Calculations on hexagonal Y2Rh3Si in P6_3/mmc, No. 194 with optB88-vdW (remark: doubtful: it includes the strain energy of another functional's geometry) yield a formation energy from the elements of -0.9 eV atom⁻¹.